First-principles data

formula, case, method, remark, q_IAO(Ga) in the ground state [e]
a-Al2O3 on a-InGa3Zn2O8, Ga atom (bonded to 4 O at 1.85 to 1.93 Å; 2.3 Å from the defect's centre; 1.1 Å into the amorphous InGa3Zn2O8 from the interface) at an O vacancy with added 2 H (charge +4; 0.4 Å into the amorphous Al2O3 from the interface) in a stack, HSE06, one small model of the interface; includes a wider rearrangement of the stack; an unsure alignment; the passivant doesn't stay bonded at the defect, 1.12